DFT results

Crystal; Space group; System; Theory; Remark; Result; observed
In4PAs3; Amm2; -; HSE06; -; calculated Eg (direct) 0.350 eV; -
SnSb2O6; P-31m; -; PBEsol; -; formation energy -1.5 eV atom⁻¹; -
NaLiZnO2 (sodium lithium zinc oxide); #156; [0001] axis strained uniaxially by -1.2%; vdW-DF; -; calculated energy band gap 1.7 eV; -
HfVSe4 (hafnium vanadium selenide); #11; NM calculation; MVS; -; average DOS within approximately ±0.4 eV of the Fermi level 0.557 states/eV per atom; -
ordered Mg0.5Hg0.5S0.75Te0.25; #47; -; r²SCAN; -; cell volume per atom 22 Å3/atom; -
HNiS2; #31; -; r²SCAN+D3(BJ); -; "R(589 nm) 39.20 %; n(589 nm) 2.997; optical extinction coefficient at a wavelength of 589 nm 1.935; n(193 nm) 1.503; optical extinction coefficient at a wavelength of 193 nm 0.959"; -
CuGa4AlTe8 (copper gallium aluminum telluride); #111; -; r²SCAN; -; cell volume per atom 30 Å3/atom; -
Ru-Ni-Cu-Al compound Ru4NiCu3Al8; #38; -; optPBE-vdW; -; calculated energy band gap 0.0 eV; -
SrPbSn2O6 (strontium lead tin oxide); #121; (100) in-plane biaxial strain of +3%; PET-MAD-S 1.6 (machine-learned potential); -; cell volume per atom 14 Å3/atom; -
Ga8B4AsPSb10; Cm; -; PET-OMAD-S (machine-learned potential); -; formation energy 0.1 eV atom⁻¹; -
YScCu2O4 (yttrium scandium copper oxide); #164; -; mBJ; -; conduction-band effective mass 1.19 m0; -
HfPbO4 (hafnium lead oxide); #65; -; PBEsol; -; "Hill-averaged shear modulus GH 73.91 GPa; Young's modulus (Voigt–Reuss–Hill average) 194.6 GPa; isotropic Poisson ratio (VRH) 0.316; longitudinal acoustic velocity (polycrystalline average) 5.408 km/s; polycrystalline transverse sound velocity 2.803 km/s"; -
Mo4SSe3Te4; Cm; +2.4% shear strain between [010] and [100]; LDA; -; conduction-band effective mass 0.56 m0; -
cubic Laves phase LaFe2; -; -; PBEsol; -; cell volume per atom 16 Å3/atom; -
PbSiGe2; Pmm2; -0.75% biaxial strain in the (001) plane; r²SCAN; -; "a-axis length 4.139 Å; unit-cell edge length b 4.142 Å; c-axis length 12.10 Å; mass per unit volume 6.093 g/cm^3; mean nearest-neighbor separation 2.507 Å; shortest center-to-vertex distance in the Si coordination polyhedron 2.446 Å"; -
Ru4Pt2NiAl7; C2/m; -; PBEsol; -; formation energy -0.8 eV atom⁻¹; -
AuRhGeS4; Imma; -2.25% biaxial strain in the (100) plane; PBEsol; -; cell volume per atom 18 Å3/atom; -
CaZrSiGeO7; #1; (001) in-plane biaxial strain of -0.8%; r²SCAN; -; "total energy per atom referenced to zero strain 1.337 meV/atom; mean in-plane stress σ∥ (positive = tensile) -1.774 GPa"; -
N-Nb2O5; -; (001) in-plane biaxial strain of -2%; r²SCAN+SOC; -; calculated energy band gap 2.4 eV; unstrained Nb2O5 (amorphous): band gap = 3.4 eV
Ta-Co compound TaCo; #221; -; PBEsol+SOC; not the ground state; net magnetic moment μ 0.8 μ_B/atom; -
SmFeGe; P4/nmm; -; PBEsol+DMFT; -; "largest screened d-shell local moment in the paramagnetic phase 0.476 μ_B; max. d-shell μ_inst 1.825 μ_B; quasiparticle mass renormalisation 1.403"; -
LiFeBr2I2; #5; (001) in-plane biaxial strain of +0.75%; SevenNet-0 (machine-learned potential); -; "total energy per atom referenced to zero strain 0.171 meV/atom; mean in-plane stress σ∥ (positive = tensile) 0.097 GPa"; -
NbWMoTe6; P3m1; -; r²SCAN+rVV10; -; "average DOS within approximately ±0.2 eV of the Fermi level 0.357 states/eV per atom; Hill-averaged shear modulus GH 25.85 GPa; Young's modulus (Voigt–Reuss–Hill average) 63.40 GPa; elastic constant C11 122.3 GPa; elastic constant C12 34.96 GPa; elastic constant C13 15.84 GPa"; -
ε-Co; #213; -; r²SCAN; -; net magnetic moment μ 1.8 μ_B/atom; Co (hcp, P63/mmc): saturation moment per atom = 1.715 μB (0 K)